Simulation summary

When Os<sub>2</sub>TaMg in P4/mmm is calculated with DFT (PBEsol), the elastic stiffness c13 is 144.6 GPa, the elastic stiffness c33 is 283.2 GPa, the elastic stiffness c44 is 105.4 GPa, the ν<sub>H</sub> is 0.287, the longitudinal acoustic velocity (polycrystalline average) is 4.742 km s⁻¹ and the shear sound speed (polycrystalline) is 2.592 km s⁻¹. We ran DFT (PBEsol) on BiAu<sub>5</sub> in P2/m and found that its lowest Γ-point phonon frequency excluding acoustic modes (imaginary reported as negative) is 30.82 cm⁻¹. When silicon(IV) oxide in P6<sub>3</sub>22 (uniaxial strain ε = -1% along [1-100]) is calculated with SCAN, the electron effective mass is 0.57 m₀. In experiments on SiO2 (amorphous), the electron mass is 0.5 m_e (film, tunnelling effective mass, thermally grown thin oxide, Fowler-Nordheim tunnelling). When ZnCu<sub>2</sub>Si<sub>2</sub> in C2/m ((001)-plane biaxial strain: +1%) is calculated with r2SCAN meta-GGA, the maximum distance from Cu to its first-shell neighbors is 2.688 Å and the strain perpendicular to the (001) plane is -0.871 %. We ran HSE06 hybrid DFT on rutile magnesium difluoride in P4<sub>2</sub>/mnm and found that its theoretical band-gap energy is 9.5 eV. In the lab, it shows a band gap of 12.2 eV. We ran HISS+SOC on Nb2SSeTe2 in P3m1 and found that its DOS within ~0.4 eV of E<sub>F</sub> is 0.466 states/eV per atom. When IrK<sub>2</sub>Cl<sub>2</sub>Br<sub>4</sub> in I4/mmm is calculated with DFT (PBEsol), the volume is 28 Å3/atom. We ran rev-vdW-DF2 on Ac<sub>2</sub>SiI<sub>2</sub> in P-3m1 ((0001)-plane biaxial strain: +2%) and found that its hole eff. mass (directional harmonic avg.) is 0.494 m₀, its strain energy E<sub>s</sub> is 5.760 meV/atom and its average in-plane stress (σ<sub>xx</sub> + σ<sub>yy</sub>)/2 (tensile > 0) is 1.116 GPa.